Computed values

Compound; Space group; System; Method; Result
BiInSe₃; -; 2D slab, uniaxial ΔL/L_0 = +2.4% along the in-plane direction orthogonal to a shortest lattice vector; HSE06@PBE; calculated smallest direct gap 1.224 eV
Rb₂PtS₂; Immm; -1.5% equibiaxial strain in (001); PBE; "d_max from S to its first coordination shell 2.380 Å; out-of-plane strain normal to (001) 0.829 %"